Task: estimate the r2SCAN on HSE06 geometries result for an arsenic substitutional on silicon adjacent to an oxygen substitutional on carbon (AsSi–OC) in 4H-carborundum (P63mc, no. 186) (4H polytype, charge +2, spin 1/2, on the hexagonal site of C and the quasi-cubic site of Si, about Cs symmetry, nucleus: C with 3 Si at 1.89 to 1.90 Å and 1 As at 1.90 Å, 1.9 Å from the atom with the most spin).
Answer: net unpaired spin inside the atomic Voronoi polyhedron 0.078 electrons

Task: estimate the PBEsol on HSE06 geometries result for aluminum at a substitutional site adjacent to an iron interstitial defect (Al_Si–Fe_i) in c-elemental silicon (charge +1, spin 2, about Cs symmetry, nucleus: Si with 3 Si at 2.35 to 2.36 Å, 1 Al at 2.46 Å and 1 Fe at 2.80 Å, 2.8 Å from the atom with the most spin).
Answer: net unpaired spin inside the atomic Voronoi polyhedron 0.041 electrons

Task: estimate the r2SCAN on HSE06 geometries result for a vacancy of O in monoclinic HfO2 (P21/c) (charge -2, spin 1, on the O site with 4 Hf at a mean 2.20 Å, about C1 symmetry, nucleus: Hf with 6 O at 2.06 to 2.28 Å, 3.86 Å from the atom with the most spin) (remark: the ground state is unsure).
Answer: net unpaired spin inside the atomic Voronoi polyhedron 0.166 electrons

Task: estimate the HSE06 result for a tantalum interstitial defect (Ta_i) in β-trisilicon tetranitride (charge 0, spin 1/2, about S6 symmetry, nucleus: Si with 4 N at 1.74 to 1.76 Å, 2.76 Å from the atom with the most spin, mean of 6 alike).
Answer: net unpaired spin inside the atomic Voronoi polyhedron 0.000 electrons

Q: What does HSE06 give for an arsenic substitutional on silicon adjacent to a carbon substitutional on oxygen (AsSi–CO) in α-quartz silicon(IV) oxide (charge 0, spin 1/2, about C1 symmetry, nucleus: Si with 4 O at 1.60 to 1.64 Å, 2.81 Å from the atom with the most spin)?
A: The net unpaired spin inside the atomic Voronoi polyhedron is 0.014 electrons, the site-projected net spin of s character (PAW sphere) is 0.005 electrons, the p-orbital spin population in the atom's PAW sphere is 0.007 electrons and the d-projected spin magnetization within the atom's PAW sphere is 0.003 electrons.

Task: estimate the DD-PBE0 on HSE06 geometries result for a silicon-site vacancy (VSi) in zinc blende SiGe (an ordered alloy, charge -3, spin 1/2, about C2v symmetry, nucleus: Ge with 4 Si at 2.40 to 2.41 Å, 4.16 Å from the atom with the most spin, mean of 4 alike).
Answer: net unpaired spin inside the atomic Voronoi polyhedron 0.017 electrons